First-principles data

With HSE06, we obtain for the (111) surface of CdO [Pm-3n] (3.6 Å film) a calculated bandgap of 2.93 eV. Experiment gives bulk CdO (Fm-3m) an optical gap of 2.5 eV.